- HfO2 (Pca21), N on O's site next to Ti on Hf's site, charge 0, spin 1/2, on the O site with 3 Hf at a mean 2.10 Å, about C1 symmetry, nucleus: Hf with 6 O at 2.03 to 2.24 Å and 1 N at 2.26 Å, 2.26 Å from the atom with the most spin: hybrid DFT (HSE06) (remark: this charge is never the stable one; the electron may be partly the host's own) atomic spin population (Voronoi partitioning) -0.005 electrons, integrated d spin density inside the atomic PAW sphere -0.007 electrons
- 4H-SiC, S_{C}-Va_{Si} pair, 4H polytype, charge -1, spin 1/2, on the hexagonal site of C and the quasi-cubic site of Si, about C1 symmetry, nucleus: Si with 4 C at 1.84 to 1.91 Å, 1.84 Å from the atom with the most spin: hybrid DFT (HSE06) atomic spin population (Voronoi partitioning) 0.005 electrons, l = 0 projected spin population in the atom's PAW sphere -0.004 electrons, p-orbital spin population in the atom's PAW sphere -0.010 electrons, integrated d spin density inside the atomic PAW sphere 0.011 electrons